First-principles data

| Formula | Symmetry | System | Theory | Cell volume per atom [Å3/atom] |
|---|---|---|---|---|
| trigonal AlIn3As2P2 | P3m1, trigonal | - | GGA-PBEsol | 25 |
| trigonal TlMgO6Cl | P312, trigonal | - | GGA-PBEsol | 11 |
| Ta2Nb3C2N3 | P-6m2 | - | HSE | 11 |
| Hf5BN4 | I4/m | at 3 GPa | r²SCAN | 12 |
| Cr3Si-type AlMo3 | - | - | r²SCAN | 15 |
| monoclinic ZrHfS2Se2 | Cm, monoclinic | +1% uniaxial strain along [010] | rev-vdW-DF2 | 24 |
| tetragonal CdPd2Pt | P4/mmm, tetragonal | - | rev-vdW-DF2 | 16 |
| hexagonal CoTiGe | P-62m, hexagonal | - | PET-OMat-S (machine-learned potential) | 14 |